Computed values

amorphous InGaZnO4 (cooled at 3 K/ps), In atom (bonded to 6 O; to 5 O without the defect; 2.70 Å from the defect) at interstitial H (charge +1; as a hydroxyl; nearest metals Zn at 2.4 Å, In at 2.6 Å, In at 2.7 Å, Zn at 2.9 Å and Zn at 3.0 Å)
functional: LAK on r2SCAN geometries
remark: such values missed their lab check, which had only other elements; a learned potential made the glass; the sign means little, as η is near 1
¹¹⁵In C_Q: -130 MHz

polar o-HfO₂ with 3.12% of the cations replaced by Sr and 1.56% of the O sites left vacant as compensation, (111)-oriented film at -2% epitaxial strain, biaxial, one Hf₃₁SrO₆₃ special quasirandom structure, uniform switching through the t-phase
functional: DFT-PBEsol
remark: the same calculation in r2SCAN+rVV10 missed its lab check; the tetragonal structure is distorted; real films switch at far lower fields
intrinsic coercive field for forward switching, from the steepest slope of the energy path: 19.2 MV/cm
E_c,int from the path's maximum slope, backward direction: 9.6 MV/cm

gas-phase dissociative electron attachment e⁻ + GeMe(CF3) → GeMe⁻ + CF3
functional: CCSD(T)//ωB97X-D3(BJ)
remark: not checked against measurements
thermochemical threshold at 0 K: 2.00 eV

amorphous SiO₂ surface bearing 4.1 OH per square nanometer, etch step (*O)2SiF2 + CHF3(g) → (*O)SiF3 + *OCHF2 (CHF3 breaking the Si-O back bond; once the site has reacted with 1 HF), reacting Si: initial d(Si-F) = 1.57, 1.58 Å, d(Si-O) = 1.60, 1.61 Å, 1.61 Å bond broken, 1.45 nm² supercell
functional: r2SCAN+rVV10
remark: one patch of a glass that a learned potential made; one site of one small amorphous model; the saddle may be that of another motion; the surface is metastable, as it has a lower form; so low a frequency is only rough
lower limit on the imaginary-mode frequency ν_i at the saddle point: 105 1/cm

adsorbate-free Ru(0001) surface, ordered monolayer of the alcohol C4H10O (R-OH → RO* + ½ H2, R = butyl)
functional: r2SCAN+rVV10 on rev-vdW-DF2 geometries
remark: this kind of calculation missed its lab check
most favourable monolayer density in terms of energy per molecule (of 3.97, 4.54 and 5.29): 3.97 molecules/nm²

P(NH₂)⁻ + H dissociation channel of electron attachment to an isolated PH(NH₂) molecule
functional: B2GP-PLYP-D3(BJ)//ωB97X-D3(BJ)
remark: not checked against measurements; a structure keeps a stray imaginary mode
thermochemical threshold at 0 K: 2.66 eV

the reaction Mo((CH3)3CN)2(N(CH3)2)* → Mo((CH3)3CN)(N(CH3)2)* + (CH3)3CN* on Mo(110)
functional: harmonic transition-state theory on optB88-vdW//rev-vdW-DF2
remark: the same calculation in rev-vdW-DF2 missed its lab check on barriers; the saddle has no imaginary mode on a rigid slab
log10 of the forward rate constant in s⁻¹ at 200 °C: 8.7
log10 of the forward rate constant in s⁻¹ at 300 °C: 9.4
log10 of the forward rate constant in s⁻¹ at 400 °C: 9.9
common logarithm of the rate constant of the back reaction in s⁻¹ per site, at 300 °C and unit coverages: -0.8

diamond cubic elemental silicon, boron–gold complex (B_Si–Au_Si), charge 0, spin 1, about C1 symmetry, nucleus: Au with 1 B at 2.27 Å and 3 Si at 2.47 to 2.49 Å, part of the defect, 2.27 Å from the atom with the most spin
functional: DFT-HSE06
remark: transition-metal guests' couplings missed their lab check; the ground state is unsure; the orbital term is left out, and may be large
isotropic hyperfine parameter a for ¹⁹⁷Au: 9.68 MHz
axial hyperfine constant b of the ¹⁹⁷Au nucleus (where A∥ = a + 2b): -8.95 MHz

monoclinic hafnium dioxide, arsenic at the hafnium position, charge -2, spin 1/2, about C1 symmetry, nucleus: O with 3 Hf at 2.05 to 2.15 Å, 2.95 Å from the atom with the most spin
functional: DD-PBE0 on HSE06 geometries
remark: this charge is never the stable one
isotropic hyperfine parameter a for ¹⁷O: -12.3 MHz
axial component of the ¹⁷O hyperfine tensor, (A∥ − A_iso)/2: -1.86 MHz
¹⁷O quadrupole coupling constant: 1.01 MHz
spin density integrated over the atom's Voronoi cell: 0.021 electrons

NiSi (nickel monosilicide) (No. 62), aluminum at the nickel position
functional: optB86b-vdW on r2SCAN geometries
remark: not checked against measurements
dissolution energy of Al with elemental bulk Al and Ni as reference states: 2.16 eV

CuAl₂ (copper dialuminide) (No. 140), (211) face, outer planes as cut: Cu/Al/Al/Al at depths of 0.0/0.2/0.5/0.7 Å, axes: 6.0 × 6.0 × 4.9 Å
functional: RPBE//rev-vdW-DF2
remark: not checked against measurements
E_vac − E_F: 4.05 eV

Cu (copper) (No. 225), Ag-Cl complex formed by replacing two Cu atoms with one Ag and one Cl, 108-site supercell, 2.82 Å apart, on lattice sites 2.53 Å apart, sharing no host neighbours
functional: DFT-r2SCAN
minimum Cl-Cu distance: 2.38 Å
displacement of Cl from the ideal lattice site: 0.30 Å

Cu(C₃H₄N₂)(OH)(aq) + C₃H₃N₂⁻ = Cu(C₃H₃N₂)₂⁻ + H₂O, ligand, in any protonation state: pyrazole
functional: PBE0-D3(BJ)/SMD//B3LYP-D4 with 12 explicit outer waters
remark: the same calculation in ωB97M-V/SMD missed its lab check; the method's mean absolute error on like measurements is 2.2 log units
log10 of the complex formation constant at 25 °C: 5.7

a-InGaZnO (In:Ga:Zn = 4:1:1), O atom (of a hydroxyl; neighbours In at 2.20 Å (which has 6 O), Zn at 2.23 Å (4 O), In at 2.33 Å (6 O); H at 0.974 Å; 0.97 Å from the defect) at interstitial H (charge +1; as a hydroxyl; nearest metals In at 2.6 Å, Zn at 2.6 Å, In at 2.7 Å, In at 2.8 Å and Ga at 3.2 Å)
functional: LAK on r2SCAN geometries
remark: such values missed their lab check; a learned potential made the glass
electric quadrupole coupling constant C_Q of the O-17 nucleus: -6.20 MHz
η_Q: 0.19

wurtzite gallium mononitride, vacancy–oxygen complex (v_Ga–O_N), charge -2, atom: Ga with 1 O at 1.90 Å and 3 N at 1.92 to 1.95 Å, 1.9 Å from the defect
functional: HSE06 ΔSCF on r2SCAN geometries
remark: such values missed their lab check, which had only other elements
Ga 2p core-level binding energy shift from the defect-free crystal: -0.35 eV

Mg-Ge co-doped wurtzite AlN with 16.7% Mg and 16.7% Ge on the cation sites, zero pressure, one Al₃₂Mg₈Ge₈N₄₈ SQS
functional: r2SCAN+rVV10
effective coordination of Al atoms: 3.9
mean bond length of aluminum atoms: 1.889 Å
effective coordination of Mg atoms: 3.9
mean bond length of magnesium atoms: 2.035 Å
effective coordination of Ge atoms: 3.9
mean bond length of germanium atoms: 1.872 Å

vdW heterojunction of 1L HfS₂ on 1L H-MoTe₂ with antiparallel AbA-BaC stacking order, stacking sequence read from the bottom up, capital letters denote anions, lattice-matched by strain
functional: DFT (LDA)
remark: not checked against measurements; rough, as the gap is nearly or fully closed
vertical separation between the closest atomic planes of neighboring layers: 3.126 Å
dipole potential step (upper vacuum relative to lower vacuum): -338.9 mV
interlayer shear mode of rigid layers: 12.8 1/cm
rigid-layer breathing mode frequency: 29.9 1/cm

β-Si₃N₄(0001) surface bearing 6.0 NH₂ and 6.0 NH per nm², with adsorbed SiBr₄, adsorbed without dissociation, 0.67/nm²
functional: r2SCAN+rVV10
sum of the net atomic Bader charges over the adsorbate: 0.00 e
adsorption-induced vacuum level shift: 0.09 eV

dissociation of ZrCl₄(OH₂) into ZrCl₃(OH₂) and Cl in the gas phase
functional: ωB97M-V//ωB97X-D3(BJ)
remark: not checked against measurements
BDE at 0 K: 4.71 eV

amorphous Al₂O₃ bearing 7.2 OH groups per square nanometer, O atom (bonded to C, and to Al of the surface) of intact adsorbed MeCHO, coverage = 0.90/nm2
functional: PBEsol ΔSCF on r2SCAN+rVV10 geometries
remark: not checked against measurements; one small patch, and a learned potential made the glass; the surface is metastable, as it has a lower form; at best metastable, as a reacted form is lower; less sure, as electrons probably drifted into a level that the hole pulls down
core-level O 1s binding-energy shift (relative to O bonded to C in gaseous MeCHO): 0.18 eV

4H-SiC (P63mc), B on C's site, 4H polytype, charge +1, spin 1, on the quasi-cubic site of C, about Cs symmetry, nucleus: C with 4 Si at 1.89 to 1.90 Å, 3.08 Å from the atom with the most spin, mean of 2 alike
functional: DFT-HSE06
remark: the ground state is unsure
smallest-magnitude principal value of the ¹³C hyperfine tensor: 0.34 MHz
A(¹³C) principal value (second largest in magnitude): 2.25 MHz
¹³C hyperfine tensor eigenvalue with the largest absolute value: 16.8 MHz
core-polarization contribution to the ¹³C isotropic hyperfine coupling constant: -6.76 MHz

Si0.5Ge0.5(100)-(2×1), with one H on each dimer atom, reaction SiH4 → SiH3* + H* (opening one of the surface's Si-Ge bonds), 1.22 nm² cell
functional: rev-vdW-DF2//r2SCAN+rVV10
remark: not checked against measurements; one random arrangement of the alloy
reaction energy from the separated reactants to the adsorbed products: -0.21 eV

BaNiO3-type barium titanium trisulfide
functional: DFT-r2SCAN
cell parameter a: 6.782 Å
unit-cell parameter c: 5.836 Å
lab value: a = 6.73, c = 5.829 Å (BaNiO3 type, hexagonal axes, may be orthorhombic)

the aqueous oxidation of the Ge-Si bond of GeH2(SiH3)-SiH3 (a cluster model of SiGe) by H2O2, 3 further explicit waters, etchant at 1 mol/L, multistep oxidation
functional: PBE0-D3(BJ)/SMD//B3LYP-D4
remark: this method missed its lab check; the change with temperature is unreliable; ωB97M-V's barriers for Ge and SiGe are far above those from measured etch rates
log₁₀(k_TST/s⁻¹) per bond (80 °C, [etchant] = 1 M): -5.9

pristine TiN(100), reaction aniline → C6H6N* + H* (by C-H scission, on the surface's metal atoms), 1.16 nm² supercell, gas pressure 10 Pa
functional: transition-state theory on optB88-vdW//r2SCAN+rVV10
remark: r2SCAN+rVV10 missed its lab check on sticking probabilities
Arrhenius activation energy of the reaction from the adsorbed state at 250 °C: 1.41 eV
log10 of the forward rate constant from the adsorbed state (s⁻¹) at 250 °C: -0.9
decadic logarithm of the reverse reaction rate constant, k in s⁻¹, at 250 °C: 6.9
base-10 logarithm of the reactive sticking coefficient, 250 °C: -6.9

MoSi₂ (moly disilicide) (No. 139), suspended (110)-oriented film, 0.68 nm in thickness,, 3 atomic planes, ordered array of 5.6 O adatoms per nm² on the upper surface
functional: DFT-r2SCAN
relaxed d_1,2 (top layer = 1): 2.228 Å
relaxed d_2,3 (top layer = 1): 2.222 Å

SiH adlayer on the Ir(211) surface, slab area 1.09 × 10⁻¹⁴ cm² per cell
functional: rev-vdW-DF2
remark: at best metastable in rev-vdW-DF2
mean energy of formation per adsorbate from SiH₄(g) and H₂(g) at 14.6 per nm²: -1.34 eV

SiHN(CH₃)₂ adsorbed on the Si-terminated TaSi₂(10-12) surface
functional: rev-vdW-DF2
Bader net charge Q_ads: -0.57 e
work function change upon adsorption at one adsorbate per 1.53 nm²: -0.58 eV
highest harmonic vibrational frequency of the adsorbate: 3031 1/cm

4H polytype of SiC (P6₃mc) with germanium substituted for 6.25% of its carbon atoms (3.0×10²¹ dopants per cm³), neutral impurity under periodic boundary conditions, hexagonal-layer site surrounded by 4 Si, site-symmetry group 3m, cell held at the undoped r2SCAN lattice, without spin-orbit coupling
functional: DFT-r2SCAN
remark: not checked against measurements; another form is close in energy, and other methods may prefer it; the conduction band edge is ill-defined
doping-induced energy shift of the bottom level of the split CB edge manifold: -0.477 eV
unfolded spectral weight of the lowest component of the split conduction band minimum: 22 %
energy shift on doping of the second-lowest component of the split conduction band minimum: -0.117 eV
spectral weight of the second-lowest level of the split conduction band edge: 8 %
doping-induced conduction band edge shift ΔE_c for the third split level from the bottom: 0.130 eV
spectral weight of the third-lowest level into which the conduction band edge splits: 62 %

wurtzite AlN with Sc on 16.7% of the cation sites, with the dopants filling adjacent basal planes in turn, stress-free, Al40Sc8N48 cell, single domain
functional: DFT-HSE06
piezoelectric strain coefficient d33: 7.2 pm/V
piezoelectric strain coefficient d31: -2.9 pm/V
piezoelectric strain coefficient d15: -3.7 pm/V
clamped-film piezoelectric coefficient d33,f along c: 4.97 pm/V

the gas-phase dissociation OEt⁺ (rearranged) → MeCHO + H⁺, parent molecule: ethoxyl radical
functional: ωB97M-V//ωB97X-D3(BJ)
remark: not checked against measurements
D(0 K): 7.89 eV

RuO4 adsorbed on bare monoclinic ZrO2(-111), coverage 0.75 per nm², intact
functional: RPBE-D3//r2SCAN+rVV10
remark: not checked against measurements
E_slab+ads − E_slab − E_ads,free: -0.70 eV